DFT-LDA predicts that ordered Ga2.5Al0.5BN4 [P3m1] (at 3 GPa) has a calculated direct gap Eg,dir of 2.868 eV.
GW (G0W0@r2SCAN) gives MgCu2SnS4 (magnesium copper tin sulfide) [P-42m] a calculated direct gap Eg,dir of 0.966 eV. Experiment gives MgCu2SnS4 (I-42m) a band gap of 1.6 eV.
hybrid DFT (HSE06) predicts that Ca2ZnNSb [P21/m] has a calculated direct gap Eg,dir of 1.460 eV.
HISS predicts that KHI2 [R-3m] has a calculated direct gap Eg,dir of 5.114 eV, a harmonic mean of the directional hole effective masses of 0.978 mₑ, an isotropic shear modulus μ (Hill approximation) of 1.25 GPa, a polycrystalline Young's modulus (Hill) of 3.56 GPa, a c11 of 8.09 GPa and a c12 of 5.91 GPa.
MS0 gives TiRuRhAl [F-43m] (+2.4% biaxial strain in the (110) plane, other dimensions held) (remark: doubtful: the gap is so narrow that the bands may be crossed or inverted) a calculated direct gap Eg,dir of 0.151 eV.
HSE06+D3 predicts that CAl4Cl6O [R3m] (at 1 GPa) has a calculated direct gap Eg,dir of 3.339 eV.
GW (G0W0@r2SCAN) predicts that C6HBr2N3O6 [C2] (at 1.5 GPa) has a calculated direct gap Eg,dir of 4.901 eV.
SCAN+rVV10 predicts that Ga3Al3As4Sb2 [P3m1] (remark: doubtful: the gap is so narrow that the bands may be crossed or inverted) has a calculated direct gap Eg,dir of 0.015 eV.
GLLB-SC predicts that Zn4Sn3SiP8 [C2] (-1.2% biaxial strain in the (001) plane) has a calculated direct gap Eg,dir of 2.055 eV.
DFT-LDA gives HfOI2 [R3m] (at 0.5 GPa) a calculated direct gap Eg,dir of 0.914 eV.
AM05 predicts that ordered Zn0.4Cd0.6Se0.2Te0.8 [Cm] has a calculated direct gap Eg,dir of 0.806 eV.
DFT (PBEsol) gives Al4Te3O3 [Cm] a calculated direct gap Eg,dir of 1.806 eV.
RS-DDH predicts that ilmenite-type LiNbO3 [R-3] (+2.25% uniaxial strain along [1-100], other dimensions held) has a calculated direct gap Eg,dir of 6.100 eV. In the lab, unstrained LiNbO3 (R3c) shows a smallest direct gap of 4.3 eV (single crystal, 298 K, direct transition).
HSE06+D3 gives Kr [Fm-3m] (at 4 GPa) a calculated direct gap Eg,dir of 9.022 eV. As measured, Kr (solid, Fm-3m) at ambient pressure has a band gap of 11.6 eV (single crystal).
r2SCAN0 predicts that Na2LaInSe4 (sodium lanthanum indium selenide) [P2/m] (on the lattice of Na2LaBiSe4) has a calculated direct gap Eg,dir of 2.206 eV.
hybrid DFT (HSE06) gives ordered PbS0.75Te0.25 [Cmmm] a calculated direct gap Eg,dir of 0.668 eV.
hybrid DFT (HSE06) predicts that HfSTe [F-43m] has a calculated direct gap Eg,dir of 0.341 eV, an isotropic shear modulus μ (Hill approximation) of 23.22 GPa, a polycrystalline Young's modulus (Hill) of 58.13 GPa, a c11 of 63.76 GPa, a c12 of 26.66 GPa and a c44 of 26.98 GPa.
hybrid DFT (HSE06) gives B6NP5 [Pmm2] (-1.5% biaxial strain in the (001) plane) a calculated direct gap Eg,dir of 1.768 eV, a median energy of optical transitions of 7.630 eV, a strain energy of 6.879 meV atom⁻¹ and a mean biaxial stress (tension positive) of -6.981 GPa.
SCAN0 predicts that hexagonal GeSb4Te7 (+1.5% shear strain between [0001] and [1-100]) has a calculated direct gap Eg,dir of 1.104 eV.
DSH predicts that ordered Sc0.5Ga0.25Al0.25N [I-4] (-3% uniaxial strain along [110]) has a calculated direct gap Eg,dir of 4.691 eV.
hybrid DFT (HSE06) predicts that ZnSe (zinc selenide) [R3m] has a calculated direct gap Eg,dir of 2.361 eV. As measured, ZnSe (F-43m) has a band gap of 2.7 eV (bulk).
hybrid DFT (HSE06) gives In3Ga2P2As3 [Imm2] (-3.6% biaxial strain in the (010) plane) a calculated direct gap Eg,dir of 1.010 eV, a strain energy of 30.27 meV atom⁻¹ and a mean biaxial stress (tension positive) of -5.327 GPa.
hybrid DFT (HSE06) predicts that Bi4SnS4 (bismuth tin sulfide) [C2/m] has a calculated direct gap Eg,dir of 0.209 eV.
DD-r2SCANH gives Mg2PbZnTe4 [Pm] a calculated direct gap Eg,dir of 2.351 eV and a median energy of optical transitions of 4.973 eV.
hybrid DFT (HSE06) predicts that Hf3Si4C7 [R3m] has a calculated direct gap Eg,dir of 1.751 eV.
SCAN0 gives BaNiCl6 (barium nickel chloride) [R-3m] a calculated direct gap Eg,dir of 1.976 eV.
DD-RSH-CAM gives RbCdBiBr6 (rubidium cadmium bismuth bromide) [P312] (on the lattice of CsCdBiBr6) a calculated direct gap Eg,dir of 5.717 eV.
r2SCAN0 gives ordered Mg0.5Zn0.375Cd0.125Se [C2] (+3% uniaxial strain along [001]) a calculated direct gap Eg,dir of 3.755 eV.
GW (G0W0@r2SCAN) predicts that Ge6Se5Te [C2/m] (+1.5% uniaxial strain along [100]) (remark: doubtful: the gap is so narrow that the bands may be crossed or inverted) has a calculated direct gap Eg,dir of 0.083 eV.
GW (G0W0@HSE06) predicts that Ga4AlBAs6 [P3m1] (on the lattice of Ga4AlBP6) has a calculated direct gap Eg,dir of 1.227 eV.
r2SCANh predicts that CaAlBSnO6 [R3] has a calculated direct gap Eg,dir of 4.557 eV.
hybrid DFT (HSE06) predicts that SiC2N4 [Pn-3m] (+2% biaxial strain in the (001) plane) has a calculated direct gap Eg,dir of 5.598 eV, a strain energy of -0.139 meV atom⁻¹ and a mean biaxial stress (tension positive) of -0.085 GPa.